Computed values

Formula, Space group, Case, Functional, Remark, Electron effective mass [m_e]
tetragonal SbOCl3, P4_2/mnm, under 1.5 GPa pressure, rev-vdW-DF2, -, 1.27
tetragonal NaBr2F, P4/mmm, -, revTPSS, -, 0.37
monoclinic Cu2InAlO4, P2/m, -, PBE, -, 0.52
orthorhombic SrCa3Zn2N4, Amm2, (001) in-plane biaxial strain of +1.5%, LDA, -, 0.33
CaPbZr2O6, Amm2, -, PBEsol, doubtful, 0.83
rhombohedral Cd5SeTe4, R3m, -, PBE, -, 0.04
ZnAl2GeO6, I4/m, -, r2SCAN+rVV10, -, 0.30
MgZnO2, Pmn21, -, PBE+D3(BJ), -, 0.28
tetragonal Cu2InGaS4, I-4, "(001) in-plane biaxial strain of -1.5%, no out-of-plane cell relaxation", PBE, -, 0.09
tetragonal Sr2HfZrO6, I4/m, (001) in-plane biaxial strain of +1.6%, r2SCAN, -, 0.65
rhombohedral Li2TaVO6, R-3, -, revTPSS, -, 0.63
LaScBr4Cl2, Pm, -0.75% uniaxial strain along [001], PBEsol, doubtful, 1.97
YIn3N4, C2/m, -, PBE, -, 0.08
Bi2FeAlO6, R3, -, SCAN, -, 3.35
monoclinic Cd3Ga2SnO8, Cm, (001) in-plane biaxial strain of +2.4%, r2SCAN+rVV10, -, 0.19
rhombohedral Ge3Si11, R3m, +1% axial strain along [0001] at fixed cross-section, GFN1-xTB (tight binding), -, 0.37